When VMoO₅(OH) (space group P1) is calculated with r²SCAN, the volume is 11.4 Å³ per atom.
We ran GGA-PBEsol on PaNi (space group Cmcm) and found that its volume is 17.7 Å³ per atom.
We ran r²SCAN on AlNbV₂O₉ (space group C2/m) and found that its volume is 11.8 Å³ per atom.
We ran r2SCAN+rVV10 on ThMg₂Sn₂ (space group P3̄m1) and found that its volume is 28.3 Å³ per atom.